r2SCAN+rVV10 gives Cu2CdSnTe2Se2 (No. 42) a density of 5.95 g/cm³, an energy above competing phases of 32 meV/atom, a cohesive energy of 3.26 eV/atom and a states at Fermi level of 0.01 per eV per atom.

r2SCAN+U predicts that lead cobalt tungstate (No. 12) has a density of 9.78 g/cm³ and an energy above competing phases of 19 meV/atom.

r2SCAN+rVV10 gives ZrSnO4 (No. 65) a density of 6.10 g/cm³, an energy above competing phases of 48 meV/atom and a cohesive energy of 6.30 eV/atom.

r2SCAN+rVV10 predicts that Ta2Mo2O11 (No. 166) has a density of 5.30 g/cm³, an energy above competing phases of 16 meV/atom and a cohesive energy of 6.56 eV/atom.

r2SCAN+rVV10 predicts that SrTiN2 (No. 129) has a density of 4.72 g/cm³, an energy above competing phases of -131 meV/atom and a cohesive energy of 5.78 eV/atom.

r2SCAN+D4 gives AlSe (R3m) a density of 3.50 g/cm³ and an energy above competing phases of 9 meV/atom.

r²SCAN gives Cu6Zn2Ge (No. 63) a density of 8.76 g/cm³, an energy above competing phases of 36 meV/atom, a cohesive energy of 3.39 eV/atom and a states at Fermi level of 0.28 per eV per atom.

r²SCAN predicts that CsCuZrSe3 (No. 63) has a density of 5.36 g/cm³, an energy above competing phases of -76 meV/atom and a cohesive energy of 4.32 eV/atom.

r²SCAN predicts that GaAlAsP (No. 9) has a density of 3.90 g/cm³, an energy above competing phases of 19 meV/atom and a cohesive energy of 3.75 eV/atom.

r²SCAN predicts that L12 trinickel silicide has a density of 8.15 g/cm³, an energy above competing phases of -19 meV/atom, a cohesive energy of 5.09 eV/atom and a states at Fermi level of 0.51 per eV per atom. In the lab, it shows a density of 7.91 g/cm³ (X-ray).

r²SCAN gives BaPdSb2 (No. 63) a density of 7.10 g/cm³, an energy above competing phases of -30 meV/atom, a cohesive energy of 3.71 eV/atom and a states at Fermi level of 0.29 per eV per atom.

r²SCAN predicts that Y3Te4 (Pbam) has a density of 5.39 g/cm³, an energy above competing phases of 18 meV/atom, a cohesive energy of 4.73 eV/atom and a states at Fermi level of 0.26 per eV per atom.